{"formula": "AmOCl", "sg": "P4/nmm", "case": "(100) surface, 9.9 Å film", "xc": "PBEsol+U", "maximum site-projected spin moment [μ_B]": 5.353}
{"formula": "LaNiCuSi₂(100) surface", "sg": "P4/nmm, #129", "case": "6.1 Å film", "xc": "HSE06", "WF [eV]": 3.82}
{"formula": "HfCoGe", "sg": "P-62c, #190", "case": "Ni_Co defect (next to 6 Ge and 3 Hf), 1 in 12", "xc": "HSE06", "density of electronic states g(E) within roughly 0.4 eV on either side of the Fermi level [states/eV per atom]": 0.271}
{"formula": "Al₂BAs₃(100) surface", "sg": "I-4m2, #119", "case": "7.5 Å film", "xc": "HSE06", "calculated electronic band gap [eV]": 0.83}